Computed values

| crystal | theory | remark | density [g/cm³] | mean coordination | mean bond length [Å] | formation energy [eV/atom] |
|---|---|---|---|---|---|---|
| amorphous ZrCu (atomic ratio Zr:Cu = 73:27) | r²SCAN | a learned potential made the glass | 6.914 | 12.2 | 3.054 | 0.0188 |